compound  symmetry  theory  volume [Å³/atom]
AgCl2Na  P-3m1  PET-OMAD-S (machine-learned potential)  21.1